Computed values

Task: estimate the r²SCAN+U result for Sr2MnTaO6 (C2/m).
Answer: volume 12.5 Å³/atom

Q: What does r²SCAN+rVV10 give for Ba2SnOS3 (Ama2, no. 40)?
A: The energy of formation is -1.96 eV/atom.

Q: What does DFT (r2SCAN) give for Mn3Ru (P4/mmm, no. 123)?
A: The largest atomic moment is 3.69 μB, the magnetisation is 0.86 T, the size of the spin polarisation at Fermi level is 39 % and the lead of parallel spins over the best other order is -446 meV per magnetic atom.

Task: estimate the r²SCAN+rVV10 result for CrVF6 (R-3).
Answer: density 3.91 g/cm³, energy above competing phases -1 meV/atom and cohesive energy 4.97 eV/atom

Q: What does DFT (r2SCAN) give for BaTl2 (Imma, no. 74)?
A: The net moment is 0.00 μB/atom.

Task: estimate the r²SCAN+U result for K2CoF5 (P4/mmm, no. 123).
Answer: volume 16.8 Å³/atom

Task: estimate the DFT (r2SCAN) result for RhPdPtSi (C2/m, no. 12) (ISPIN = 1).
Answer: volume 14.2 Å³/atom

Q: What does DFT (r2SCAN) give for KLiV2O6 (Fdd2, no. 43)?
A: The net moment is 0.00 μB/atom.